Calculated properties

* isolated neutral K–Cr atom pair, lowest electronic state found, classical scattering by the repulsive part of the potential, by centre-of-mass energy: scalar-relativistic ωB97M-V (remark: not checked against measurements) transport cross-section σ<sub>tr</sub> at E = 100 eV 3.29 Å², transport cross-section σ<sub>tr</sub> at E = 300 eV 1.88 Å², transport cross-section σ<sub>tr</sub> at E = 1000 eV 0.959 Å², transport cross-section σ<sub>tr</sub> at E = 3000 eV 0.447 Å²
* an isolated pair of neutral Co and Rh atoms, lowest electronic state found, classical scattering by the repulsive part of the potential, by centre-of-mass energy: scalar-relativistic ωB97M-V (remark: not checked against measurements) transport cross-section σ<sub>tr</sub> at E = 100 eV 3.74 Å², transport cross-section σ<sub>tr</sub> at E = 300 eV 2.41 Å², transport cross-section σ<sub>tr</sub> at E = 1000 eV 1.37 Å², transport cross-section σ<sub>tr</sub> at E = 3000 eV 0.749 Å²
* isolated neutral H–Au atom pair, lowest electronic state found, classical scattering by the repulsive part of the potential, by centre-of-mass energy: scalar-relativistic MP2 (remark: not checked against measurements) transport cross-section σ<sub>tr</sub> at E = 100 eV 1.16 Å², transport cross-section σ<sub>tr</sub> at E = 300 eV 0.595 Å², transport cross-section σ<sub>tr</sub> at E = 1000 eV 0.235 Å², transport cross-section σ<sub>tr</sub> at E = 3000 eV 0.0867 Å²
* an isolated pair of neutral K and Sr atoms, lowest electronic state found, classical scattering by the repulsive part of the potential, by centre-of-mass energy: scalar-relativistic Hartree-Fock (remark: not checked against measurements) transport cross-section σ<sub>tr</sub> at E = 100 eV 4.72 Å², transport cross-section σ<sub>tr</sub> at E = 300 eV 2.63 Å², transport cross-section σ<sub>tr</sub> at E = 1000 eV 1.25 Å², transport cross-section σ<sub>tr</sub> at E = 3000 eV 0.593 Å²
* isolated neutral H–S atom pair, lowest electronic state found, classical scattering by the repulsive part of the potential, by centre-of-mass energy: scalar-relativistic Hartree-Fock (remark: not checked against measurements) transport cross-section σ<sub>tr</sub> at E = 100 eV 0.749 Å², transport cross-section σ<sub>tr</sub> at E = 300 eV 0.288 Å², transport cross-section σ<sub>tr</sub> at E = 1000 eV 0.0789 Å², transport cross-section σ<sub>tr</sub> at E = 3000 eV 0.0202 Å²
* isolated neutral V–Fe atom pair, lowest electronic state found, classical scattering by the repulsive part of the potential, by centre-of-mass energy: scalar-relativistic MP2 (remark: not checked against measurements; less sure, as one determinant describes the pair poorly; far from CCSD(T), as second order isn't enough) transport cross-section σ<sub>tr</sub> at E = 100 eV 2.72 Å², transport cross-section σ<sub>tr</sub> at E = 300 eV 1.77 Å², transport cross-section σ<sub>tr</sub> at E = 1000 eV 0.992 Å², transport cross-section σ<sub>tr</sub> at E = 3000 eV 0.510 Å²
* an isolated pair of neutral Sb and Hf atoms, lowest electronic state found, classical scattering by the repulsive part of the potential, by centre-of-mass energy: scalar-relativistic LDA (remark: not checked against measurements) transport cross-section σ<sub>tr</sub> at E = 100 eV 5.54 Å², transport cross-section σ<sub>tr</sub> at E = 300 eV 3.57 Å², transport cross-section σ<sub>tr</sub> at E = 1000 eV 2.04 Å², transport cross-section σ<sub>tr</sub> at E = 3000 eV 1.15 Å²
* an isolated pair of neutral Ni and Ga atoms, lowest electronic state found, classical scattering by the repulsive part of the potential, by centre-of-mass energy: scalar-relativistic PBE0 (remark: not checked against measurements) transport cross-section σ<sub>tr</sub> at E = 100 eV 3.54 Å², transport cross-section σ<sub>tr</sub> at E = 300 eV 2.23 Å², transport cross-section σ<sub>tr</sub> at E = 1000 eV 1.18 Å², transport cross-section σ<sub>tr</sub> at E = 3000 eV 0.602 Å²
* isolated neutral P–I atom pair, lowest electronic state found, classical scattering by the repulsive part of the potential, by centre-of-mass energy: scalar-relativistic PBE0 (remark: not checked against measurements) transport cross-section σ<sub>tr</sub> at E = 100 eV 4.52 Å², transport cross-section σ<sub>tr</sub> at E = 300 eV 2.62 Å², transport cross-section σ<sub>tr</sub> at E = 1000 eV 1.32 Å², transport cross-section σ<sub>tr</sub> at E = 3000 eV 0.627 Å²
* an isolated pair of neutral B and Cr atoms, lowest electronic state found, classical scattering by the repulsive part of the potential, by centre-of-mass energy: scalar-relativistic ωB97M-V (remark: not checked against measurements) transport cross-section σ<sub>tr</sub> at E = 100 eV 1.78 Å², transport cross-section σ<sub>tr</sub> at E = 300 eV 1.00 Å², transport cross-section σ<sub>tr</sub> at E = 1000 eV 0.426 Å², transport cross-section σ<sub>tr</sub> at E = 3000 eV 0.169 Å²
* isolated neutral Mg–Mg atom pair, lowest electronic state found, classical scattering by the repulsive part of the potential, by centre-of-mass energy: scalar-relativistic Hartree-Fock (remark: not checked against measurements) transport cross-section σ<sub>tr</sub> at E = 100 eV 2.40 Å², transport cross-section σ<sub>tr</sub> at E = 300 eV 1.34 Å², transport cross-section σ<sub>tr</sub> at E = 1000 eV 0.536 Å², transport cross-section σ<sub>tr</sub> at E = 3000 eV 0.212 Å²
* isolated neutral Rh–Xe atom pair, lowest electronic state found, classical scattering by the repulsive part of the potential, by centre-of-mass energy: scalar-relativistic ωB97M-V (remark: not checked against measurements) transport cross-section σ<sub>tr</sub> at E = 100 eV 5.42 Å², transport cross-section σ<sub>tr</sub> at E = 300 eV 3.55 Å², transport cross-section σ<sub>tr</sub> at E = 1000 eV 2.00 Å², transport cross-section σ<sub>tr</sub> at E = 3000 eV 1.08 Å²
* isolated neutral Si–Ru atom pair, lowest electronic state found, classical scattering by the repulsive part of the potential, by centre-of-mass energy: scalar-relativistic ωB97M-V (remark: not checked against measurements) transport cross-section σ<sub>tr</sub> at E = 100 eV 3.59 Å², transport cross-section σ<sub>tr</sub> at E = 300 eV 2.24 Å², transport cross-section σ<sub>tr</sub> at E = 1000 eV 1.12 Å², transport cross-section σ<sub>tr</sub> at E = 3000 eV 0.538 Å²
* isolated neutral Mg–Ar atom pair, lowest electronic state found, classical scattering by the repulsive part of the potential, by centre-of-mass energy: scalar-relativistic r²SCAN (remark: not checked against measurements) transport cross-section σ<sub>tr</sub> at E = 100 eV 3.12 Å², transport cross-section σ<sub>tr</sub> at E = 300 eV 1.56 Å², transport cross-section σ<sub>tr</sub> at E = 1000 eV 0.706 Å², transport cross-section σ<sub>tr</sub> at E = 3000 eV 0.287 Å²
* isolated neutral Mo–Sn atom pair, lowest electronic state found, classical scattering by the repulsive part of the potential, by centre-of-mass energy: scalar-relativistic PBE0 (remark: not checked against measurements) transport cross-section σ<sub>tr</sub> at E = 100 eV 5.36 Å², transport cross-section σ<sub>tr</sub> at E = 300 eV 3.35 Å², transport cross-section σ<sub>tr</sub> at E = 1000 eV 1.87 Å², transport cross-section σ<sub>tr</sub> at E = 3000 eV 1.02 Å²
* isolated neutral N–Bi atom pair, lowest electronic state found, classical scattering by the repulsive part of the potential, by centre-of-mass energy: scalar-relativistic ωB97M-V (remark: not checked against measurements) transport cross-section σ<sub>tr</sub> at E = 100 eV 3.32 Å², transport cross-section σ<sub>tr</sub> at E = 300 eV 1.96 Å², transport cross-section σ<sub>tr</sub> at E = 1000 eV 0.981 Å², transport cross-section σ<sub>tr</sub> at E = 3000 eV 0.461 Å²
* an isolated pair of neutral Ni and Mo atoms, lowest electronic state found, classical scattering by the repulsive part of the potential, by centre-of-mass energy: scalar-relativistic CCSD(T) (remark: not checked against measurements; less sure, as one determinant describes the pair poorly) transport cross-section σ<sub>tr</sub> at E = 100 eV 3.71 Å², transport cross-section σ<sub>tr</sub> at E = 300 eV 2.38 Å²
* isolated neutral C–Ru atom pair, lowest electronic state found, classical scattering by the repulsive part of the potential, by centre-of-mass energy: scalar-relativistic MP2 (remark: not checked against measurements; far from CCSD(T), as second order isn't enough) transport cross-section σ<sub>tr</sub> at E = 100 eV 2.29 Å², transport cross-section σ<sub>tr</sub> at E = 300 eV 1.43 Å², transport cross-section σ<sub>tr</sub> at E = 1000 eV 0.685 Å², transport cross-section σ<sub>tr</sub> at E = 3000 eV 0.302 Å²
* an isolated pair of neutral Al and S atoms, lowest electronic state found, classical scattering by the repulsive part of the potential, by centre-of-mass energy: scalar-relativistic r²SCAN (remark: not checked against measurements) transport cross-section σ<sub>tr</sub> at E = 100 eV 2.86 Å², transport cross-section σ<sub>tr</sub> at E = 300 eV 1.51 Å², transport cross-section σ<sub>tr</sub> at E = 1000 eV 0.697 Å², transport cross-section σ<sub>tr</sub> at E = 3000 eV 0.280 Å²
* isolated neutral Cl–Mo atom pair, lowest electronic state found, classical scattering by the repulsive part of the potential, by centre-of-mass energy: scalar-relativistic CCSD(T) (remark: not checked against measurements) transport cross-section σ<sub>tr</sub> at E = 100 eV 3.94 Å², transport cross-section σ<sub>tr</sub> at E = 300 eV 2.41 Å², transport cross-section σ<sub>tr</sub> at E = 1000 eV 1.22 Å², transport cross-section σ<sub>tr</sub> at E = 3000 eV 0.588 Å²
* isolated neutral I–Pt atom pair, lowest electronic state found, classical scattering by the repulsive part of the potential, by centre-of-mass energy: scalar-relativistic Hartree-Fock (remark: not checked against measurements) transport cross-section σ<sub>tr</sub> at E = 100 eV 5.82 Å², transport cross-section σ<sub>tr</sub> at E = 300 eV 3.88 Å², transport cross-section σ<sub>tr</sub> at E = 1000 eV 2.25 Å², transport cross-section σ<sub>tr</sub> at E = 3000 eV 1.26 Å²
* isolated neutral S–Ru atom pair, lowest electronic state found, classical scattering by the repulsive part of the potential, by centre-of-mass energy: scalar-relativistic LDA (remark: not checked against measurements) transport cross-section σ<sub>tr</sub> at E = 100 eV 3.59 Å², transport cross-section σ<sub>tr</sub> at E = 300 eV 2.30 Å², transport cross-section σ<sub>tr</sub> at E = 1000 eV 1.20 Å², transport cross-section σ<sub>tr</sub> at E = 3000 eV 0.579 Å²
* an isolated pair of neutral N and Zr atoms, lowest electronic state found, classical scattering by the repulsive part of the potential, by centre-of-mass energy: scalar-relativistic PBE0 (remark: not checked against measurements) transport cross-section σ<sub>tr</sub> at E = 100 eV 2.49 Å², transport cross-section σ<sub>tr</sub> at E = 300 eV 1.53 Å², transport cross-section σ<sub>tr</sub> at E = 1000 eV 0.729 Å², transport cross-section σ<sub>tr</sub> at E = 3000 eV 0.322 Å²
* isolated neutral Y–W atom pair, lowest electronic state found, classical scattering by the repulsive part of the potential, by centre-of-mass energy: scalar-relativistic MP2 (remark: not checked against measurements; less sure, as one determinant describes the pair poorly; far from CCSD(T), as second order isn't enough) transport cross-section σ<sub>tr</sub> at E = 100 eV 4.83 Å², transport cross-section σ<sub>tr</sub> at E = 300 eV 3.22 Å², transport cross-section σ<sub>tr</sub> at E = 1000 eV 1.86 Å²
* isolated neutral Na–Mo atom pair, lowest electronic state found, classical scattering by the repulsive part of the potential, by centre-of-mass energy: scalar-relativistic CCSD(T) (remark: not checked against measurements; less sure, as one determinant describes the pair poorly) transport cross-section σ<sub>tr</sub> at E = 100 eV 3.47 Å², transport cross-section σ<sub>tr</sub> at E = 300 eV 1.92 Å², transport cross-section σ<sub>tr</sub> at E = 1000 eV 0.953 Å², transport cross-section σ<sub>tr</sub> at E = 3000 eV 0.447 Å²
* isolated neutral C–Ag atom pair, lowest electronic state found, classical scattering by the repulsive part of the potential, by centre-of-mass energy: scalar-relativistic ωB97M-V (remark: not checked against measurements) transport cross-section σ<sub>tr</sub> at E = 100 eV 2.45 Å², transport cross-section σ<sub>tr</sub> at E = 300 eV 1.47 Å², transport cross-section σ<sub>tr</sub> at E = 1000 eV 0.720 Å², transport cross-section σ<sub>tr</sub> at E = 3000 eV 0.315 Å²
* isolated neutral Mn–Cu atom pair, lowest electronic state found, classical scattering by the repulsive part of the potential, by centre-of-mass energy: scalar-relativistic PBE0 (remark: not checked against measurements) transport cross-section σ<sub>tr</sub> at E = 100 eV 3.28 Å², transport cross-section σ<sub>tr</sub> at E = 300 eV 1.98 Å², transport cross-section σ<sub>tr</sub> at E = 1000 eV 1.06 Å², transport cross-section σ<sub>tr</sub> at E = 3000 eV 0.560 Å²
* isolated neutral Rb–Ir atom pair, lowest electronic state found, classical scattering by the repulsive part of the potential, by centre-of-mass energy: scalar-relativistic MP2 (remark: not checked against measurements) transport cross-section σ<sub>tr</sub> at E = 100 eV 4.91 Å², transport cross-section σ<sub>tr</sub> at E = 300 eV 3.26 Å², transport cross-section σ<sub>tr</sub> at E = 1000 eV 1.89 Å², transport cross-section σ<sub>tr</sub> at E = 3000 eV 1.04 Å²
* isolated neutral He–Re atom pair, lowest electronic state found, classical scattering by the repulsive part of the potential, by centre-of-mass energy: scalar-relativistic MP2 (remark: not checked against measurements) transport cross-section σ<sub>tr</sub> at E = 100 eV 1.71 Å², transport cross-section σ<sub>tr</sub> at E = 300 eV 0.903 Å², transport cross-section σ<sub>tr</sub> at E = 1000 eV 0.391 Å², transport cross-section σ<sub>tr</sub> at E = 3000 eV 0.157 Å²
* an isolated pair of neutral F and Pb atoms, lowest electronic state found, classical scattering by the repulsive part of the potential, by centre-of-mass energy: scalar-relativistic LDA (remark: not checked against measurements) transport cross-section σ<sub>tr</sub> at E = 100 eV 3.46 Å², transport cross-section σ<sub>tr</sub> at E = 300 eV 2.12 Å², transport cross-section σ<sub>tr</sub> at E = 1000 eV 1.09 Å², transport cross-section σ<sub>tr</sub> at E = 3000 eV 0.533 Å²
* an isolated pair of neutral F and Ni atoms, lowest electronic state found, classical scattering by the repulsive part of the potential, by centre-of-mass energy: scalar-relativistic LDA (remark: not checked against measurements) transport cross-section σ<sub>tr</sub> at E = 100 eV 2.20 Å², transport cross-section σ<sub>tr</sub> at E = 300 eV 1.27 Å², transport cross-section σ<sub>tr</sub> at E = 1000 eV 0.630 Å², transport cross-section σ<sub>tr</sub> at E = 3000 eV 0.289 Å²
* an isolated pair of neutral N and Na atoms, lowest electronic state found, classical scattering by the repulsive part of the potential, by centre-of-mass energy: scalar-relativistic CCSD(T) (remark: not checked against measurements) transport cross-section σ<sub>tr</sub> at E = 100 eV 1.61 Å², transport cross-section σ<sub>tr</sub> at E = 300 eV 0.829 Å², transport cross-section σ<sub>tr</sub> at E = 1000 eV 0.350 Å², transport cross-section σ<sub>tr</sub> at E = 3000 eV 0.123 Å²